gas-phase reaction HfCl2(NMe2)2 → HfCl(NMe2)2 + Cl by r2SCAN-D4//PBE0-D3(BJ) (remark: not checked against measurements) => bond dissociation energy at 298 K (as an enthalpy) 526.1 kJ mol⁻¹
gaseous WCl5(NHMe2), name: pentachloro(dimethylamine)tungsten by ωB97M-V without VV10//ωB97X-D3(BJ) => molecular dipole moment 5.55 D
gas-phase reaction Ti(NHMe)(OMe)3 → Ti(OMe)3 + NHMe by CCSD(T)//PBE0-D3(BJ) (remark: not checked against measurements) => bond dissociation energy at 298 K (as an enthalpy) 317.8 kJ mol⁻¹
gaseous ZrCl3(acac), name: (acetylacetonato)trichlorozirconium by PBE0-D3(BJ)//ωB97X-D3(BJ) (remark: not checked against measurements) => vertical ionisation energy (VIE) 9.51 eV, adiabatic IE 9.03 eV, vertical electron affinity 1.31 eV, adiabatic electron affinity 1.78 eV, E(neutral) − E(anion) at the anion's equilibrium geometry 2.28 eV
monoclinic HfO2 [P21/c], La on Hf's site, charge 0, spin 1/2, about C1 symmetry, nucleus: La with 7 O at 2.24 to 2.44 Å, part of the defect, 2.36 Å from the atom with the most spin by DD-PBE0 on HSE06 geometries => Voronoi spin population of the atom 0.024 electrons
amorphous oxide with a metal composition of In:Ga:Zn = 1:3:6, O vacancy (charge +1; the missing O was bonded to 2 Ga and 2 Zn; nearest metals Ga at 1.9 Å, Zn at 2.4 Å, Zn at 2.4 Å, Ga at 2.7 Å and Ga at 3.5 Å) by hybrid DFT (HSE06) (remark: not checked against measurements; a learned potential made the glass) => energy measured from the midpoint of the two neighbouring charge states' energies (never thermodynamically stable if positive) 0.93 eV
ferroelectric NbLiO3, Al interstitial (Al_{i}) by DFT (r2SCAN) (remark: the guest may have taken a host atom's site) => nearest-neighbour Al–O distance, charge state +3 1.88 Å
RuH2(PF3)3⁻(g) → RuH2(PF3)2⁻(g) + PF3(g) by ωB97M-V//ωB97X-D3(BJ) (remark: not checked against measurements) => ΔE of dissociation at 0 K 1.96 eV
an isolated pair of neutral Rb and Ba atoms, lowest electronic state found, the interaction energy over the bare nuclei's repulsion by scalar-relativistic r2SCAN (remark: not checked against measurements) => screening function of the repulsive pair potential at 2.4 Å 0.000267, screening function of the repulsive pair potential at 2.6 Å 0.000166, screening function of the repulsive pair potential at 2.8 Å 0.000106, screening function of the repulsive pair potential at 3 Å 6.63e-05, screening function of the repulsive pair potential at 3.25 Å 3.26e-05, screening function of the repulsive pair potential at 3.5 Å 1.02e-05
initially unpassivated ruthenium (10-10) surface with oxygen adsorbed to an areal density of 1.1 atoms/nm², 0.92 nm² cell by RPBE//r2SCAN+rVV10 (remark: its electronic state is in doubt; r2SCAN+rVV10 missed its lab check on level shifts; r2SCAN+rVV10's magnetism here may be an artefact) => work function 4.71 eV, Δφ vs. the unmodified surface 0.14 eV
3C-SiC, carbon divacancy (V_{C}–V_{C}), 3C polytype, charge +1, spin 1/2, about Cs symmetry, nucleus: C with 4 Si at 1.87 to 1.90 Å, 1.87 Å from the atom with the most spin, mean of 2 alike, the lower in isotropic coupling's size of 2 such by hybrid DFT (HSE06) => smallest-magnitude principal value of the ¹³C hyperfine tensor 9.00 MHz, ¹³C hyperfine principal value A2 (intermediate in magnitude) 9.40 MHz, A(¹³C) principal value (largest in magnitude) 15.5 MHz, core contribution to A_iso(¹³C) -1.78 MHz
the reaction Al(CH2CHCH2)(CH3)2* → Al(CH3)2* + CH2CHCH2* on Al/Ir-terminated IrAl(110) by r2SCAN+rVV10//rev-vdW-DF2 (remark: this method puts whole depositions too far uphill) => reaction energy relative to isolated adsorbed species, without coadsorbate interactions -0.35 eV